Computed values

Calculations on Cr segregated at the Σ5 (210)[001] symmetric tilt grain boundary in fcc Rh (solute on the Rh site 2.8 Å away from the interface plane, boundary area of 0.81 nm² per solute atom) with r2SCAN (remark: this method missed its lab check) yield a segregation energy from substitutional solution in bulk rhodium (negative when the solute is bound) of -0.02 eV.